DFT results

- H at an interstitial site in a-InGaZnO4, mean over samples: HSE06 + transition-state theory with r2SCAN prefactors (remark: a learned potential made the glass; the activation energy is too high, to judge by measurements) log10 D_eff [cm²/s] (T = 100 °C, EF = CBM, trapping at q = -1) -19.0, log10 D_eff [cm²/s] (T = 200 °C, EF = CBM, trapping at q = -1) -15.2, log10 D_eff [cm²/s] (T = 300 °C, EF = CBM, trapping at q = -1) -12.8, log10 D_eff [cm²/s] (T = 400 °C, EF = CBM, trapping at q = -1) -11.1